{"compound": "CaPd2As2", "space_group": "I4/mmm, #139", "system": "(101) facet, terminated by Pd over As", "method": "r2SCAN meta-GGA", "work function [eV]": 4.90}
{"compound": "Ga2Al2As2O9", "space_group": "Pbam", "system": "Er on As's site, in the growth that favours it most", "method": "r2SCAN with HSE06 band edges", "formation energy with Fermi level in mid gap [eV]": 1.23}
{"compound": "MnSnSb2O8", "space_group": "Cmmm, #65", "system": "(001) facet, terminated by MnO2 over SbO2", "method": "r2SCAN meta-GGA", "work function [eV]": 4.94}
{"compound": "La3ScO6", "space_group": "R-3", "system": "(01-12) surface, ending in O (out of LaO2) over LaO (out of LaO2) and La, from the bulk band edges", "method": "r2SCAN meta-GGA", "ionization energy [eV]": 5.56}
{"compound": "Hf4C3O", "space_group": "Cmmm, #65", "method": "r2SCAN meta-GGA", "states at Fermi level with spin-orbit coupling [per eV per atom]": 0.20, "cohesive energy with spin-orbit coupling [eV/atom]": 7.76}
{"compound": "Sr4BiI5", "space_group": "C2/m, #12", "system": "I vacancy, site 4i at 0.33 0 0.65", "method": "DD-RSH-CAM", "transition level above valence band (+1/0) [eV]": 1.62, "transition level below conduction band (+1/0) [eV]": 1.08, "transition level above valence band (0/-1) [eV]": 2.67, "transition level below conduction band (0/-1) [eV]": 0.04}
{"compound": "Zn3BeSe4", "space_group": "I-42m, #121", "system": "Be vacancy", "method": "HSE06 hybrid DFT", "transition level above valence band (0/-1) [eV]": 0.73, "transition level below conduction band (0/-1) [eV]": 2.25, "transition level above valence band (-1/-2) [eV]": 0.95, "transition level below conduction band (-1/-2) [eV]": 2.03}
{"compound": "alpha-Bi2Te3", "system": "substitutional Mg impurity at the Bi site", "method": "r2SCAN+rVV10 with HSE06 band edges", "transition level above valence band (0/-1) [eV]": 0.00, "transition level below conduction band (0/-1) [eV]": 0.85}